DFT results

Compound	Symmetry	Case	Functional	Surface energy [J m-2]
BaAgZn2	R-3m	(11-20)-oriented surface, 6.7 Å film	MACE-MPA-0 (machine-learned potential)	0.58